Simulation summary

formula  system  method  remark  result
amorphous InGaZnO4 quenched at 270 K/ps  O atom (bonded to 1 In, 1 Ga and 1 Zn; 3.74 Å from the defect) at interstitial H (charge +1; as a hydroxyl; nearest metals Ga at 2.4 Å, Ga at 2.6 Å, In at 2.7 Å, In at 2.8 Å and Ga at 2.9 Å)  r2SCAN  such values missed their lab check; a learned potential made the glass  ¹⁷O quadrupolar coupling constant C_Q 5.59 MHz; electric-field-gradient (EFG) asymmetry η 0.35
non-crystalline In–Ga–Zn oxide with [In]:[Ga]:[Zn] = 1:3:6  O atom (bonded to 1 Ga and 2 Zn; 2.62 Å from the defect) at an O vacancy holding one H (charge -1; as H on metal; the missing O was bonded to 1 Ga and 3 Zn; nearest metals Zn at 1.4 Å, Zn at 1.4 Å, Zn at 1.6 Å, Zn at 3.4 Å and Zn at 3.4 Å)  LAK on r²SCAN geometries  such values missed their lab check; a learned potential made the glass; metals trap two of the electrons, and in HSE06 such forms are almost never as stable as charge +1  ¹⁷O quadrupolar coupling constant C_Q 4.48 MHz
Cu at the Σ13 (31-40)[0001] symmetric tilt grain boundary in hcp Ru  solute coverage of one atom per 0.83 nm²  RPBE  only its sign in r2SCAN was checked against measurements; the host has moments that may be an artifact  Rice-Wang strengthening energy per solute atom (positive = strengthening, negative = embrittling), solute in its most stable site on either fracture surface -0.86 eV
[Ni(C4H5NO4)(H2O)3] species in an aqueous medium  octahedral, triplet, ligand bound by 1 amine N and 2 carboxyl O; ligand, in any protonation state: iminodiacetate  B3LYP-D4/C-PCM with no outer waters  -  highest harmonic vibrational frequency 3826 cm-1
4H-silicon carbide  Na atom occupying a Si lattice site (NaSi), substitutional site 2a, coordination number 4 with C ligands, mean bond length at the site 1.88 Å  r2SCAN  the spin is unsure  number of unpaired electrons in the +1 charge state 2; number of unpaired electrons in the 0 charge state 3; number of unpaired electrons in the -1 charge state 2; number of unpaired electrons in the -2 charge state 1; number of unpaired electrons in the -3 charge state 0.0; on-site magnetic moment of Na in the 0 charge state, integrated over the PAW sphere 0.05 μB
an O vacancy in amorphous In-Ga-Zn oxide (In:Ga:Zn = 1:4:1)  -  DD-PBE0  a learned potential made the glass; not checked against measurements  σ[ε(+2/0)] over samples, each charge at its lowest-energy site 0.19 eV
(101) face of alpha-cristobalite SiO2 carrying 4.9 hydroxyls per square nanometre as single silanols  Cl atom (in CHCl2HfO2; bonded to Hf; one of 2 alike) of the adsorbed product of the step O-HfCl3* + HCOOH → O-HfCl2(O2CH)* + HCl (earlier: HfCl4 binds at O-H and loses Cl as HCl), surface coverage 0.61 nm⁻²  HSE06 ΔSCF on r²SCAN+rVV10 geometries  its lab check passed, but had no case like this; the product may have lower forms  chlorine 2p3/2 ionisation energy referred to the adsorbate-free surface's vacuum level after calibration against a single measured line 204.81 eV
the aqueous equilibrium [Zr(OH)4(H2O)2] + C3H7NO2 ⇌ [Zr(C3H6NO2)(OH)3(H2O)] + 2 H2O  ligand, in any protonation state: L-alaninate  ωB97M-V/SMD//B3LYP-D4 with 12 explicit outer waters plus a DLPNO-CCSD(T) correction found without them  not checked against measurements, and ωB97M-V/SMD's mean absolute error on binding constants is 1.8 log units  log K at 25 °C 2.8
wurtzite Al0.75Sc0.25N doped with 8.33% La on the cation sites  (0001) film, εxx = εyy = -2%, single SQS cell (Al32Sc12La4N48)  r²SCAN+rVV10  not checked against measurements  static dielectric constant in the c-plane, strain-clamped 10.71; low-frequency dielectric constant for E ∥ c, clamped cell 13.88
gas-phase reaction PI3 + NH3 → PI2(NH2) + HI  -  ωB97M(2)//PBE0-D3(BJ)  not checked against measurements; the barrier from the reactants' complex may be much higher  single-step enthalpy of the transition state relative to separated reactants at 298 K 32.0 kJ mol⁻¹
NH2 adsorbed on Hf/N-terminated HfN(100)  -  RPBE//rev-vdW-DF2  the same calculation in rev-vdW-DF2 missed its lab check; the program warned about an electronic state  ΔEf [NH3(g)/H2(g) reference] -0.69 eV
gas-phase dissociation In(Me-amd)⁺ → In + Me-amd⁺ (rearranged)  Me-amd: N,N'-dimethylacetamidinato  ωB97M-V//ωB97X-D3(BJ)  not checked against measurements  dissociation energy at 0 K 4.39 eV